{"compound": "Ni6InSb", "space_group": "P-6m2, no. 187", "method": "PBEsol", "longitudinal speed of sound in a polycrystal [km/s]": 5.371, "transverse speed of sound in a polycrystal [km/s]": 2.712, "elastic Debye temperature [K]": 391.1}
{"compound": "Ba2SrCa3Mg6", "space_group": "C2/m", "method": "r2SCAN", "longitudinal speed of sound in a polycrystal [km/s]": 3.876, "transverse speed of sound in a polycrystal [km/s]": 2.237, "elastic Debye temperature [K]": 224.8}
{"compound": "Ca4TaSbN6", "space_group": "C2, no. 5", "method": "PBEsol", "longitudinal speed of sound in a polycrystal [km/s]": 5.984, "transverse speed of sound in a polycrystal [km/s]": 3.056, "elastic Debye temperature [K]": 409.1}
{"compound": "WMoGeSi3", "space_group": "Amm2, no. 38", "method": "PBEsol", "longitudinal speed of sound in a polycrystal [km/s]": 7.227, "transverse speed of sound in a polycrystal [km/s]": 4.566, "elastic Debye temperature [K]": 625.1}
{"compound": "Ga4AlBN2As4", "space_group": "Cm, no. 8", "method": "PET-OMat-S (machine-learned potential)", "longitudinal speed of sound in a polycrystal [km/s]": 5.417, "transverse speed of sound in a polycrystal [km/s]": 3.047, "elastic Debye temperature [K]": 386.4}
{"compound": "RhIr7", "space_group": "Fm-3m, no. 225", "method": "PET-OMat-S (machine-learned potential)", "longitudinal speed of sound in a polycrystal [km/s]": 5.346, "transverse speed of sound in a polycrystal [km/s]": 3.127, "elastic Debye temperature [K]": 423.9}
{"compound": "Ca4Rh2NiPdZn2", "space_group": "Cm", "method": "PBEsol", "longitudinal speed of sound in a polycrystal [km/s]": 4.610, "transverse speed of sound in a polycrystal [km/s]": 2.400, "elastic Debye temperature [K]": 296.6}
{"compound": "CaLaPdZn", "space_group": "F-43m, no. 216", "method": "MACE-MPA-0 (machine-learned potential)", "longitudinal speed of sound in a polycrystal [km/s]": 3.504, "transverse speed of sound in a polycrystal [km/s]": 1.796, "elastic Debye temperature [K]": 205.5}